First-principles data

crystal & symmetry & system & functional & theoretical smallest direct gap [eV] \\
\hline
Pb$_2$GeBr$_6$ & No. 162 & - & SG4 & 2.116 \\
Ca$_2$MgSbBi(010) surface & No. 36 & 8.7 Å film & HSE & 0.968 \\